DFT results

PBE0@PBE predicts that a sheet of GeI2 (space group R-3m) (3 layers) has an electron affinity of 3.12 eV.
PBE+D3 gives the (111) facet of antifluorite Na<sub>2</sub>S (space group Fm-3m) (11.3 Å film) an electron affinity of 1.14 eV.